Calculated properties

Formula, Method, Remark, Reaction enthalpy at 298 K [kJ/mol]
homogeneous gas reaction in which SiF₄ and SiH₂I₂ swap ligands to yield SiF₃I and SiH₂FI, CCSD(T)//ωB97X-D3(BJ), not checked against measurements, 31.8